Computed values

| Compound | Symmetry | Case | Method | Remark | Surface formation energy [J/m²] |
|---|---|---|---|---|---|
| La3Ta2N6 | I4/mmm | (101) surface, 11.9 Å film | PET-MAD-S 1.6 (machine-learned potential) | - | 1.3 |
| (112̄0)-oriented SrPtZn surface | P6̄m2 | 6.5 Å film | r2SCAN+rVV10 | - | 1.1 |
| (100)-oriented Ti₆C₂N surface | P4₂/mnm | 9.9 Å film | HSE06 | doubtful: it includes the strain energy of another functional's geometry | 3.0 |
| VMo4 | C2/m | (010) surface, 4.4 Å film | r2SCAN | - | 3.0 |
| (100)-oriented Ta₄Cr surface | I4/m | 7.2 Å film | PBEsol | - | 3.1 |
| MoFePtNi | I-4m2 | (100) surface, 7.2 Å film | EAM (force field) | - | 2.2 |
| (100)-oriented BaAg₂Zn₂ surface | I4/mmm | 9.4 Å film | LDA | doubtful: it includes the strain energy of another functional's geometry | 0.8 |
| (110)-oriented L21 YPd₂Sn surface | - | 7.1 Å film | WC | - | 1.2 |
| (110)-oriented VCo₂Ga₃ surface | P4/mmm | 3.9 Å film | HSE06 | doubtful: it includes the strain energy of another functional's geometry | 1.7 |
| (112̄0)-oriented FeCo₆Pd surface | P3m1 | 6.3 Å film | HSE06 | doubtful: it includes the strain energy of another functional's geometry | 1.5 |
| Mg4SeTe3 | R3m | (11-20) surface, 11.2 Å film | PBEsol | - | 0.4 |
| (010)-oriented In₂Al₂PSb₃ surface | Cm | 8.7 Å film | r2SCAN | - | 0.6 |
| (101̄1)-oriented Ba₂SH₂ surface | P3̄m1 | 10.2 Å film | LDA | doubtful: it includes the strain energy of another functional's geometry | 0.8 |
| (001)-oriented IrCo surface | I4₁/amd | 7.4 Å film | r2SCAN | doubtful: it includes the strain energy of another functional's geometry | 2.8 |
| BaPdSi3 | I4mm | (100) surface, 8.7 Å film | MACE-MPA-0 (machine-learned potential) | - | 0.7 |
| HgZn2Te3 | Cc | (010) surface, 19.8 Å film | MACE-MPA-0 (machine-learned potential) | - | 0.1 |
| Sr2AlBiO6 | I4/m | (100) surface, 11.1 Å film | r2SCAN+rVV10 | - | 1.5 |
| SrMgZn2Ge2 | P-3m1 | (11-20) surface, 10.7 Å film | LDA | doubtful: it includes the strain energy of another functional's geometry | 0.9 |
| (110)-oriented elpasolite K₂NaCrF₆ surface | - | 5.8 Å film | MACE-MPA-0 (machine-learned potential) | - | 0.5 |
| (100)-oriented SrScSn surface | P4/nmm | 9.5 Å film | WC | doubtful: it includes the strain energy of another functional's geometry | 0.9 |
| CaPtSi | P213 | (001) surface, 9.5 Å film | HSE06 | doubtful: it includes the strain energy of another functional's geometry | 1.4 |
| (110)-oriented YHf₄Ru₅ surface | P4/mmm | 9.1 Å film | r2SCAN | - | 2.4 |
| (0001)-oriented Au₄Zn surface | R3̄m | 11.4 Å film | PBEsol | - | 0.9 |
| (100)-oriented Fe₂Al surface | I4/mmm | 4.3 Å film | HSE06 | doubtful: it includes the strain energy of another functional's geometry | 1.9 |